Relaxed structures from a DFT study of these cases:
- an N vacancy with added H near the interface of Al2O3 on GaN(0001)
- an N vacancy near the interface of Al2O3 on GaN(0001)

They can include metastable forms and reference structures, such as a clean host or a free molecule. Learned potentials proposed many of the starting structures, and made any amorphous part.

A periodic cell (Al52Ga75H5N74O79), relaxed in r2SCAN:
285
Lattice="11.4785 0 0 -0.4415 11.47 0 -0.3313 -0.3754 23.6772" pbc="T T T"
N 7.875 5.508 0.044
N 0.8 10.108 0.029
N 8.754 2.474 0.119
N 2.535 4.02 0.081
N 10.964 4.8 0.126
N 6.972 8.564 0.15
N 6.551 0.191 0.231
N 0.344 1.709 0.2
N 4.762 6.274 0.167
N 1.695 7.079 0.244
N 3.916 9.384 0.18
N 10.05 7.841 0.288
N 9.163 10.901 0.284
Ga 5.169 1.499 0.676
Ga 2.167 2.213 0.712
Ga 7.364 3.752 0.682
Ga 2.553 10.644 0.737
Ga 10.486 3.031 0.787
Ga 4.32 4.481 0.757
Ga 1.234 5.26 0.8
Ga 9.589 6.013 0.814
Ga 6.569 6.76 0.775
Ga 3.498 7.59 0.804
Ga 0.347 8.376 0.819
Ga 5.682 9.844 0.819
Ga 10.973 11.356 0.796
Ga 8.312 0.747 0.855
Ga 8.694 9.095 0.886
N 5.196 1.461 2.666
N 2.12 2.23 2.684
N 10.518 3.004 2.742
N 7.406 3.745 2.684
N 4.314 4.505 2.719
N 1.244 5.292 2.737
N 6.552 6.798 2.735
N 3.468 7.586 2.734
N 0.356 8.36 2.747
N 2.551 10.646 2.699
N 10.961 11.399 2.737
N 8.302 0.711 2.781
N 9.636 6.022 2.767
N 8.735 9.105 2.808
N 5.668 9.875 2.754
Ga 3.441 0.959 3.341
Ga 5.648 3.233 3.34
Ga 6.52 0.204 3.366
Ga 0.362 1.718 3.367
Ga 8.74 2.504 3.379
Ga 2.551 4.01 3.38
Ga 10.982 4.776 3.428
Ga 7.862 5.511 3.373
Ga 4.779 6.287 3.352
Ga 1.693 7.083 3.353
Ga 10.071 7.815 3.389
Ga 6.968 8.583 3.404
Ga 3.885 9.383 3.354
Ga 0.805 10.136 3.39
Ga 9.191 10.898 3.399
N 6.529 0.2 5.315
N 3.428 0.962 5.301
N 0.351 1.71 5.326
N 8.754 2.485 5.335
N 5.649 3.239 5.306
N 2.534 4.027 5.344
N 7.88 5.52 5.331
N 4.78 6.296 5.306
N 1.704 7.138 5.264
N 10.072 7.807 5.341
N 6.977 8.594 5.347
N 3.89 9.397 5.301
N 0.79 10.14 5.331
N 9.193 10.886 5.348
N 11.019 4.778 5.401
Ga 5.191 1.458 5.949
Ga 4.311 4.512 5.931
Ga 6.55 6.798 5.948
Ga 3.469 7.606 5.912
Ga -0.082 -0.069 5.995
Ga 8.299 0.689 5.961
Ga 2.105 2.232 5.967
Ga 10.524 2.986 5.992
Ga 7.415 3.743 5.962
Ga 9.652 6.017 5.987
Ga 0.355 8.353 5.954
Ga 8.757 9.091 5.974
Ga 5.65 9.885 5.954
Ga 2.552 10.647 5.96
Ga 1.311 5.414 6.109
N 8.276 0.628 7.913
N 5.168 1.442 7.899
N 2.083 2.169 7.931
N 10.455 2.873 7.949
N 7.4 3.725 7.918
N 4.273 4.5 7.886
N 6.552 6.793 7.895
N 3.475 7.596 7.857
N 0.348 8.307 7.906
N 8.771 9.057 7.924
N 5.636 9.871 7.901
N 2.533 10.618 7.91
N -0.076 -0.117 7.952
N 9.652 5.966 7.952
Ga 1.688 6.938 8.33
Ga 5.622 3.221 8.517
Ga 4.763 6.297 8.478
Ga 6.977 8.604 8.512
Ga 3.864 9.356 8.529
Ga 6.499 0.18 8.557
Ga 3.421 0.903 8.582
Ga 0.331 1.641 8.643
Ga 8.687 2.393 8.557
Ga 2.588 3.883 8.617
Ga 7.837 5.513 8.574
Ga 10.087 7.761 8.584
Ga 0.797 10.055 8.602
Ga 9.193 10.851 8.575
H 0.905 4.392 8.739
Ga 10.748 4.596 8.739
N 5.622 3.231 10.442
N 4.768 6.297 10.4
N 1.666 6.947 10.426
N 6.975 8.652 10.444
N 6.467 0.224 10.503
N 3.388 0.897 10.539
N 8.717 2.412 10.499
N 7.788 5.517 10.534
N 10.05 7.723 10.535
N 3.833 9.342 10.469
N 9.206 10.863 10.522
N 0.333 1.609 10.642
N 2.614 3.941 10.555
N 0.794 9.981 10.566
N 10.792 4.704 10.681
Ga 1.19 5.171 10.993
Ga 3.442 7.542 11.034
Ga 7.382 3.696 11.061
Ga 4.383 4.544 11.09
Ga 6.484 6.862 11.067
Ga 8.763 9.087 11.085
Ga 5.607 9.897 11.061
Ga 8.257 0.625 11.191
Ga 5.134 1.496 11.175
Ga 2.114 2.172 11.228
Ga 10.444 2.863 11.207
Ga 0.342 8.177 11.19
Ga 2.527 10.578 11.204
Ga 9.49 6.016 11.322
Ga -0.519 11.229 11.294
H 8.284 0.549 12.724
O 1.119 5.005 12.838
O 6.542 7.396 12.828
O 7.312 3.352 12.884
O 4.777 4.77 12.929
O 3.835 7.489 12.854
O 9.056 8.944 12.916
O 5.294 10.003 12.873
O 4.783 1.914 12.954
O 1.826 2.425 13.059
O 10.39 2.962 13.13
O 0.224 7.822 13.119
O -0.267 10.688 13.092
O 2.532 10.832 13.082
O 8.982 6.133 13.161
Al 8.097 7.677 13.662
Al 5.599 3.292 13.755
Al 0.51 3.578 13.804
Al 5.247 8.393 13.794
Al 8.711 2.9 13.917
Al 4.012 6.067 13.905
Al 0.839 6.365 13.923
Al 4.136 10.925 13.947
Al 10.555 9.174 14.06
Al 1.115 11.113 14.293
Al 2.844 2.379 14.531
O 8.651 1.322 14.759
O -0.293 5.231 14.823
O 2.419 6.19 14.764
Al 9.328 5.748 14.927
O 6.948 8.629 14.851
O 5.547 0.463 15.022
O 4.12 3.575 15
O 5.059 6.875 15.048
O 4.216 9.431 14.968
O 9.658 7.63 15.105
O 3.068 0.72 15.209
O 0.427 0.763 15.183
O 6.659 2.973 15.232
O 8.971 4.027 15.199
O 0.704 9.597 15.219
O 9.434 10.239 15.208
Al 10.148 0.493 15.366
O 1.364 3.132 15.368
Al 7.029 1.168 15.603
O 7.51 5.948 15.657
Al 7.952 9.643 15.941
Al 6.483 7.326 16.119
Al 7.455 4.226 16.299
Al 4.509 0.839 16.509
Al 2.413 6.492 16.51
Al 0.623 1.967 16.638
Al -0.169 5.067 16.631
O 7.258 11.095 16.572
Al 4.338 3.96 16.727
Al 4.059 9.164 16.66
O 10.324 1.439 16.837
O 0.74 6.494 16.912
O 2.58 8.216 16.852
Al 0.97 9.101 16.887
O 9.721 5.835 16.957
Al 9.618 7.622 17.024
O 7.964 8.274 17.078
O 6.15 1.444 17.218
O 3.813 2.365 17.286
O 5.318 8.06 17.345
O 5.916 4.523 17.369
O 3.229 5.216 17.412
O 10.763 8.915 17.438
O -0.023 3.553 17.505
O 3.98 10.755 17.466
O 8.502 3.826 17.779
Al 9.57 2.469 18.025
Al 7.153 0.376 18.09
O 1.504 1.395 18.117
O 1.554 9.863 18.47
Al 9.059 5.369 18.698
O 8.499 1.202 18.764
Al 3.308 2.329 18.979
O 9.696 7.231 19.002
Al 5.071 7.686 19.063
Al 10.268 9.314 19.122
Al 1.532 -0.014 19.207
Al 5.894 4.645 19.199
O 2.136 3.685 19.345
O 5.907 10.806 19.261
O -0.631 11.028 19.319
Al 0.312 3.479 19.387
O 10.71 4.97 19.442
Al 2.929 5.329 19.375
O 4.649 6.019 19.418
O 3.747 8.822 19.429
O 8.678 10.133 19.353
Al 4.093 10.663 19.364
O 10.569 2.206 19.506
O 1.677 6.651 19.462
O 3.396 0.613 19.6
Al 1.943 8.455 19.649
Al 9.864 0.514 19.685
O 4.813 3.278 19.673
O 7.535 5.217 19.706
Al -0.194 6.675 19.813
O 6.499 8.102 19.935
Al 7.113 9.695 19.869
O 0.115 8.51 20.077
O 1.584 -0.267 21.138
O 0.541 3.637 21.312
O 3.05 5.144 21.302
O 3.981 10.635 21.325
O 9.325 0.639 21.418
O 6.738 2.095 21.352
O 5.811 4.78 21.533
O 2.041 8.663 21.469
O 3.408 2.298 21.55
Al 5.246 2.95 21.561
O 8.968 3.867 21.582
O 10.785 6.326 21.555
O 7.243 9.766 21.638
Al 3.167 0.47 21.68
Al 7.608 5.139 21.653
O 8.023 6.928 21.724
O 4.832 7.651 21.742
O 10.026 9.271 21.737
Al 0.477 9.605 21.763
Al 8.354 2.144 21.907
Al 2.239 3.654 21.872
Al 10.613 4.529 21.923
Al 6.634 8.076 21.89
Al 4.483 5.904 21.983
Al 3.668 9.015 22.005
Al 9.631 7.533 22.141
Al 8.766 10.486 22.145
H 6.256 -0.208 22.886
H -0.01 1.32 22.856
H 1.36 6.728 22.9
N 3.099 0.53 23.653
N 5.268 2.88 23.654

A periodic cell (Al52Ga75H5N74O79), relaxed in r2SCAN:
285
Lattice="11.4785 0 0 -0.4415 11.47 0 -0.3313 -0.3754 23.6772" pbc="T T T"
N 7.868 5.492 0.037
N 0.8 10.082 0.036
N 8.748 2.451 0.107
N 2.535 3.996 0.07
N 10.959 4.78 0.118
N 6.55 0.163 0.234
N 0.337 1.677 0.173
N 4.76 6.263 0.154
N 1.691 7.057 0.245
N 6.97 8.55 0.152
N 3.915 9.357 0.186
N 10.05 7.828 0.291
N 9.161 10.884 0.285
Ga 5.17 1.474 0.665
Ga 2.163 2.173 0.668
Ga 7.367 3.732 0.673
Ga 4.334 4.462 0.721
Ga 2.553 10.615 0.742
Ga 10.483 3.001 0.761
Ga 1.232 5.236 0.784
Ga 9.582 6 0.8
Ga 6.564 6.745 0.771
Ga 3.492 7.565 0.809
Ga 0.347 8.351 0.83
Ga 5.675 9.821 0.831
Ga 10.972 11.33 0.797
Ga 8.308 0.728 0.856
Ga 8.69 9.08 0.888
N 2.12 2.162 2.631
N 5.198 1.431 2.657
N 10.516 2.965 2.714
N 7.418 3.722 2.674
N 4.349 4.483 2.673
N 1.246 5.246 2.731
N 6.54 6.781 2.732
N 3.446 7.55 2.747
N 2.549 10.601 2.707
N 10.96 11.366 2.74
N 8.298 0.69 2.783
N 9.622 6.01 2.752
N 0.359 8.321 2.766
N 8.729 9.086 2.81
N 5.652 9.846 2.769
Ga 3.446 0.914 3.329
Ga 5.664 3.202 3.321
Ga 2.595 3.932 3.26
Ga 6.518 0.175 3.373
Ga 0.364 1.69 3.354
Ga 8.746 2.48 3.382
Ga 10.949 4.741 3.368
Ga 7.849 5.494 3.365
Ga 4.771 6.263 3.353
Ga 1.682 7.038 3.372
Ga 10.063 7.799 3.396
Ga 6.962 8.561 3.412
Ga 3.875 9.338 3.381
Ga 0.801 10.103 3.405
Ga 9.186 10.879 3.404
N 2.63 3.893 5.18
N 6.531 0.166 5.324
N 3.443 0.899 5.29
N 0.356 1.693 5.316
N 8.773 2.475 5.342
N 5.678 3.203 5.283
N 10.971 4.754 5.34
N 7.861 5.514 5.317
N 4.756 6.276 5.309
N 1.657 7.013 5.334
N 10.059 7.807 5.342
N 3.861 9.32 5.337
N 0.782 10.09 5.348
N 6.964 8.579 5.352
N 9.188 10.88 5.35
Ga 1.32 5.17 5.77
Ga 5.199 1.433 5.943
Ga 2.129 2.168 5.938
Ga 4.347 4.472 5.894
Ga -0.085 -0.086 5.998
Ga 8.299 0.686 5.974
Ga 10.539 2.982 6.016
Ga 7.428 3.735 5.959
Ga 9.621 6.028 5.987
Ga 6.528 6.787 5.959
Ga 3.411 7.532 5.986
Ga 0.336 8.305 6.005
Ga 8.739 9.093 5.982
Ga 5.627 9.855 5.969
Ga 2.545 10.603 5.976
H 1.749 4.774 7.316
N 4.352 4.494 7.847
N 8.295 0.71 7.926
N 5.174 1.446 7.891
N 2.108 2.163 7.909
N 7.424 3.751 7.909
N 9.552 6.068 7.927
N 6.493 6.823 7.902
N 3.29 7.495 7.934
N 0.29 8.356 7.948
N 8.722 9.126 7.93
N 5.585 9.872 7.916
N 2.515 10.612 7.924
N -0.092 -0.057 7.953
N 10.582 3.082 7.979
Ga 5.663 3.217 8.511
Ga 2.663 3.889 8.501
Ga 4.717 6.303 8.495
Ga 6.944 8.624 8.524
Ga 3.804 9.31 8.548
Ga 6.506 0.201 8.56
Ga 3.433 0.898 8.582
Ga 0.338 1.711 8.631
Ga 8.78 2.506 8.553
Ga 7.811 5.546 8.571
Ga 10.015 7.829 8.599
Ga 0.765 10.104 8.621
Ga 9.179 10.906 8.588
Ga 10.981 4.969 8.687
Ga 1.448 6.954 8.678
N 5.61 3.263 10.438
N 2.562 4.002 10.442
N 4.747 6.338 10.417
N 6.464 0.264 10.509
N 3.383 0.936 10.535
N 8.723 2.467 10.488
N 7.779 5.553 10.534
N 6.961 8.682 10.456
N 3.83 9.383 10.484
N 9.194 10.905 10.536
N 0.32 1.656 10.625
N 10.037 7.777 10.558
N 0.773 10.042 10.584
N 10.811 4.766 10.665
N 1.669 7.073 10.665
Ga 1.181 5.245 11.008
Ga 7.376 3.736 11.058
Ga 4.354 4.576 11.063
Ga 6.477 6.888 11.079
Ga 3.459 7.606 11.113
Ga 8.743 9.131 11.108
Ga 5.604 9.937 11.067
Ga 8.256 0.687 11.182
Ga 5.122 1.532 11.182
Ga 2.096 2.224 11.178
Ga 10.45 2.945 11.169
Ga 2.514 10.619 11.208
Ga -0.092 -0.18 11.306
Ga 9.491 6.048 11.315
Ga 0.301 8.271 11.296
H 8.28 0.634 12.716
O 6.561 7.408 12.843
O 7.306 3.376 12.882
O 4.754 4.792 12.906
O 1.138 5.021 12.851
O 3.877 7.527 12.908
O 9.049 8.981 12.939
O 5.309 10.019 12.884
O 4.745 1.967 12.962
O 1.841 2.454 13.016
O 10.397 2.987 13.112
O -0.268 10.711 13.101
O 2.538 10.838 13.088
O 8.993 6.152 13.164
O 0.188 7.859 13.196
Al 8.114 7.692 13.677
Al 5.6 3.33 13.75
Al 0.524 3.584 13.789
Al 5.278 8.405 13.816
Al 8.723 2.913 13.899
Al 4.02 6.079 13.924
Al 0.839 6.38 13.936
Al 4.14 10.917 13.956
Al 10.55 9.203 14.09
Al 1.121 11.134 14.304
Al 2.884 2.394 14.474
O 8.653 1.34 14.761
O -0.292 5.248 14.832
O 2.423 6.212 14.771
Al 9.331 5.754 14.928
O 6.951 8.636 14.869
O 5.544 0.482 15.011
O 4.126 3.617 14.993
O 4.237 9.438 14.985
O 5.073 6.865 15.076
O 9.632 7.644 15.122
O 3.069 0.74 15.197
O 0.428 0.786 15.179
O 6.65 2.987 15.231
O 8.966 4.035 15.191
O 0.707 9.629 15.241
O 9.438 10.26 15.234
O 1.391 3.136 15.337
Al 10.152 0.516 15.37
Al 7.027 1.184 15.597
O 7.52 5.955 15.676
Al 7.955 9.652 15.955
Al 6.489 7.33 16.138
Al 7.454 4.232 16.296
Al 4.506 0.852 16.5
Al 2.421 6.507 16.514
Al 0.645 1.993 16.625
Al -0.156 5.091 16.635
O 7.248 11.104 16.569
Al 4.336 3.973 16.724
Al 4.068 9.172 16.673
O 10.337 1.471 16.834
O 0.742 6.531 16.905
O 2.59 8.227 16.859
Al 0.971 9.093 16.894
O 9.728 5.839 16.969
Al 9.609 7.625 17.034
O 7.96 8.288 17.101
O 6.148 1.455 17.214
O 3.812 2.375 17.277
O 5.914 4.528 17.374
O 3.222 5.223 17.42
O 5.323 8.067 17.36
O 10.761 8.913 17.445
O 0.027 3.58 17.5
O 3.98 10.768 17.468
O 8.503 3.827 17.777
Al 9.55 2.461 18.027
Al 7.14 0.377 18.086
O 1.515 1.402 18.119
O 1.555 9.859 18.477
Al 9.06 5.367 18.7
O 8.495 1.191 18.761
Al 3.298 2.321 18.965
O 9.694 7.231 19.015
Al 5.072 7.683 19.073
Al 10.271 9.313 19.127
Al 1.534 -0.017 19.205
Al 5.891 4.638 19.201
O 5.908 10.801 19.259
O -0.628 11.03 19.312
Al 0.314 3.477 19.375
O 2.14 3.68 19.358
O 10.707 4.965 19.449
Al 2.926 5.326 19.374
O 4.648 6.015 19.429
O 3.747 8.819 19.43
O 8.683 10.131 19.365
Al 4.094 10.659 19.364
O 10.564 2.207 19.494
O 1.673 6.647 19.462
O 3.395 0.607 19.604
Al 9.864 0.509 19.681
O 4.81 3.268 19.67
O 7.534 5.212 19.707
Al 1.944 8.452 19.652
Al -0.195 6.672 19.819
O 6.504 8.097 19.939
Al 7.114 9.691 19.868
O 0.116 8.509 20.084
O 1.583 -0.281 21.139
O 6.739 2.078 21.331
O 0.537 3.622 21.307
O 3.044 5.14 21.302
O 3.985 10.623 21.325
O 9.331 0.632 21.415
Al 5.247 2.931 21.547
O 5.809 4.766 21.528
O 2.044 8.651 21.474
O 3.409 2.284 21.553
O 8.964 3.855 21.578
Al 7.605 5.13 21.648
O 10.788 6.318 21.56
O 7.242 9.761 21.64
Al 3.17 0.455 21.672
O 8.024 6.919 21.728
O 4.835 7.644 21.739
O 10.027 9.262 21.742
Al 0.479 9.591 21.766
Al 8.351 2.131 21.896
Al 2.238 3.641 21.854
Al 10.61 4.517 21.911
Al 6.636 8.07 21.89
Al 4.484 5.897 21.97
Al 3.67 9.004 22.009
Al 9.631 7.525 22.143
Al 8.767 10.478 22.143
H -0.032 1.275 22.829
H 6.259 -0.246 22.89
H 1.356 6.713 22.902
N 3.105 0.496 23.641
N 5.277 2.852 23.636

A periodic cell (Al52Ga75H5N74O79, charge +1, net moment 1 μB), relaxed in r2SCAN:
285
Lattice="11.4785 0 0 -0.4415 11.47 0 -0.3313 -0.3754 23.6772" pbc="T T T"
N 7.864 5.493 0.045
N 0.796 10.081 0.044
N 8.743 2.454 0.116
N 2.529 4 0.071
N 10.954 4.781 0.129
N 6.544 0.166 0.235
N 0.334 1.681 0.188
N 4.753 6.263 0.17
N 6.965 8.55 0.157
N 3.907 9.358 0.19
N 1.685 7.057 0.256
N 10.045 7.828 0.302
N 9.156 10.887 0.288
Ga 5.163 1.477 0.664
Ga 2.16 2.183 0.678
Ga 7.359 3.734 0.673
Ga 4.322 4.461 0.731
Ga 2.548 10.619 0.741
Ga 10.477 3.004 0.769
Ga 1.228 5.236 0.79
Ga 9.577 5.999 0.806
Ga 6.56 6.746 0.772
Ga 3.484 7.568 0.815
Ga 0.343 8.352 0.835
Ga 5.67 9.823 0.826
Ga 10.968 11.331 0.797
Ga 8.302 0.729 0.853
Ga 8.684 9.082 0.887
N 5.19 1.433 2.66
N 2.114 2.179 2.653
N 10.509 2.97 2.728
N 7.408 3.724 2.678
N 4.328 4.484 2.696
N 1.238 5.251 2.744
N 6.536 6.782 2.737
N 2.543 10.608 2.71
N 10.955 11.367 2.744
N 8.292 0.69 2.784
N 9.619 6.009 2.765
N 3.438 7.554 2.759
N 0.356 8.32 2.777
N 8.725 9.087 2.813
N 5.649 9.848 2.767
Ga 3.439 0.921 3.328
Ga 5.653 3.204 3.319
Ga 2.574 3.948 3.297
Ga 4.768 6.266 3.347
Ga 6.511 0.179 3.365
Ga 0.357 1.69 3.35
Ga 8.734 2.481 3.374
Ga 10.95 4.744 3.38
Ga 7.843 5.493 3.361
Ga 1.676 7.035 3.381
Ga 10.057 7.8 3.391
Ga 6.958 8.564 3.405
Ga 3.871 9.347 3.372
Ga 0.797 10.106 3.4
Ga 9.18 10.88 3.398
N 6.522 0.172 5.32
N 3.433 0.909 5.293
N 0.346 1.688 5.317
N 8.756 2.47 5.34
N 5.666 3.207 5.286
N 2.602 3.919 5.252
N 7.854 5.512 5.321
N 4.758 6.283 5.309
N 10.056 7.804 5.348
N 3.862 9.335 5.332
N 0.779 10.093 5.35
N 9.182 10.877 5.35
N 10.971 4.752 5.368
N 1.659 7.015 5.358
N 6.964 8.583 5.351
Ga 5.191 1.436 5.939
Ga 2.113 2.165 5.943
Ga 4.349 4.484 5.895
Ga 1.307 5.187 5.881
Ga 6.529 6.793 5.948
Ga 11.384 -0.09 5.988
Ga 8.289 0.679 5.963
Ga 10.521 2.966 5.987
Ga 7.416 3.732 5.954
Ga 9.613 6.025 5.968
Ga 3.426 7.549 5.952
Ga 0.334 8.31 5.983
Ga 8.737 9.092 5.978
Ga 5.63 9.863 5.958
Ga 2.542 10.612 5.969
N 4.346 4.509 7.845
N -0.1 -0.073 7.948
N 8.283 0.68 7.922
N 5.166 1.447 7.89
N 2.086 2.172 7.91
N 7.412 3.744 7.911
N 9.549 6.052 7.924
N 6.504 6.829 7.896
N 3.365 7.546 7.914
N 0.303 8.342 7.943
N 8.739 9.104 7.931
N 5.609 9.881 7.909
N 2.514 10.62 7.923
N 10.532 3.006 7.962
Ga 5.645 3.215 8.512
Ga 2.632 3.922 8.457
H 0.757 5.646 8.45
Ga 4.743 6.302 8.496
Ga 6.955 8.626 8.528
Ga 3.848 9.365 8.547
Ga 6.498 0.203 8.565
Ga 3.426 0.912 8.582
Ga 0.333 1.682 8.637
Ga 8.726 2.453 8.556
Ga 7.783 5.543 8.571
Ga 10.025 7.812 8.607
Ga 0.762 10.121 8.619
Ga 9.175 10.888 8.591
Ga 10.72 4.777 8.7
Ga 1.631 7.201 8.678
N 5.601 3.258 10.438
N 2.553 4.007 10.415
N 4.754 6.335 10.413
N 6.458 0.265 10.514
N 3.377 0.934 10.531
N 8.719 2.459 10.49
N 7.783 5.544 10.533
N 6.962 8.679 10.459
N 3.831 9.384 10.481
N 9.194 10.895 10.537
N 0.316 1.641 10.621
N 10.823 4.747 10.624
N 1.677 7.056 10.607
N 10.043 7.761 10.556
N 0.775 10.028 10.579
Ga 1.19 5.231 11.009
Ga 7.368 3.726 11.06
Ga 4.348 4.572 11.056
Ga 6.483 6.884 11.09
Ga 3.483 7.607 11.116
Ga 8.743 9.123 11.116
Ga 5.607 9.938 11.082
Ga 8.252 0.674 11.194
Ga 5.112 1.53 11.19
Ga 2.092 2.226 11.162
Ga 10.447 2.913 11.187
Ga 2.513 10.618 11.213
Ga 9.49 6.045 11.323
Ga 0.298 8.263 11.296
Ga -0.535 11.275 11.317
H 8.284 0.616 12.725
O 1.111 5.036 12.834
O 6.566 7.404 12.849
O 7.301 3.362 12.875
O 4.76 4.793 12.894
O 3.876 7.528 12.905
O 9.057 8.966 12.937
O 5.299 10.026 12.889
O 4.711 1.979 12.968
O 1.842 2.471 12.988
O 10.396 3 13.106
O -0.265 10.702 13.103
O 2.53 10.818 13.082
O 9.011 6.139 13.161
O 0.203 7.846 13.172
Al 8.122 7.682 13.692
Al 5.601 3.33 13.756
Al 0.533 3.588 13.795
Al 5.282 8.417 13.828
Al 8.714 2.913 13.909
Al 4.037 6.077 13.919
Al 0.845 6.383 13.95
Al 4.123 10.929 13.975
Al 10.55 9.198 14.103
Al 1.123 11.106 14.319
Al 2.916 2.375 14.43
O 8.666 1.335 14.757
O -0.27 5.235 14.841
O 2.439 6.196 14.754
Al 9.347 5.75 14.941
O 6.953 8.642 14.867
O 5.561 0.49 15.007
O 4.139 3.614 14.986
O 4.243 9.447 14.991
O 5.076 6.871 15.075
O 9.631 7.642 15.114
O 3.101 0.714 15.164
O 0.448 0.763 15.203
O 6.668 2.986 15.221
O 8.967 4.04 15.189
O 0.696 9.583 15.232
O 9.438 10.266 15.233
O 1.424 3.111 15.309
Al 10.167 0.523 15.383
Al 7.042 1.183 15.6
O 7.527 5.964 15.672
Al 7.956 9.658 15.954
Al 6.493 7.336 16.144
Al 7.451 4.239 16.293
Al 4.523 0.858 16.502
Al 2.453 6.524 16.493
Al 0.67 2.019 16.627
O 7.254 11.109 16.573
Al 4.324 3.972 16.72
Al -0.122 5.143 16.65
Al 4.084 9.189 16.683
O 10.349 1.537 16.813
O 0.746 6.64 16.822
O 2.627 8.23 16.852
Al 0.957 9.001 16.883
O 9.745 5.845 16.961
Al 9.594 7.627 17.047
O 7.952 8.292 17.097
O 6.16 1.465 17.213
O 3.811 2.371 17.27
O 5.906 4.532 17.362
O 3.198 5.218 17.409
O 5.332 8.073 17.365
O 10.737 8.92 17.443
O 0.12 3.634 17.492
O 3.994 10.781 17.476
O 8.502 3.84 17.772
Al 9.52 2.458 18.029
Al 7.134 0.375 18.09
O 1.528 1.409 18.123
O 1.539 9.832 18.46
Al 9.057 5.371 18.706
O 8.495 1.183 18.76
Al 3.29 2.314 18.961
O 9.679 7.218 19.011
Al 5.069 7.684 19.076
Al 10.277 9.335 19.122
Al 1.542 -0.029 19.188
Al 5.884 4.637 19.193
O 5.911 10.801 19.268
O -0.626 11.047 19.3
Al 0.321 3.488 19.368
O 2.15 3.679 19.381
O 10.707 4.971 19.442
Al 2.919 5.331 19.379
O 4.64 6.013 19.415
O 1.654 6.646 19.44
O 3.744 8.821 19.436
O 8.688 10.136 19.379
Al 4.099 10.659 19.378
O 10.561 2.225 19.472
O 3.393 0.599 19.606
Al 9.871 0.521 19.689
O 4.812 3.263 19.666
O 7.526 5.208 19.707
Al 1.937 8.451 19.651
Al -0.212 6.676 19.831
O 6.5 8.097 19.945
Al 7.118 9.689 19.875
O 0.102 8.509 20.087
O 1.581 -0.292 21.135
O 6.736 2.079 21.342
O 0.529 3.624 21.308
O 3.036 5.153 21.307
O 3.98 10.621 21.334
O 9.336 0.641 21.42
Al 5.241 2.932 21.544
O 5.8 4.768 21.536
O 2.035 8.638 21.475
O 3.408 2.283 21.557
O 8.959 3.857 21.583
Al 7.597 5.13 21.648
O 10.778 6.317 21.568
O 7.241 9.761 21.646
Al 3.162 0.454 21.673
O 8.019 6.918 21.734
O 4.831 7.641 21.745
Al 2.234 3.643 21.846
O 10.026 9.263 21.756
Al 0.475 9.587 21.77
Al 8.347 2.134 21.904
Al 10.605 4.515 21.92
Al 6.631 8.07 21.892
Al 4.477 5.896 21.985
Al 3.662 8.999 22.009
Al 8.766 10.482 22.144
Al 9.624 7.526 22.152
H -0.032 1.284 22.843
H 6.252 -0.242 22.891
H 1.352 6.712 22.913
N 3.095 0.501 23.649
N 5.269 2.856 23.647
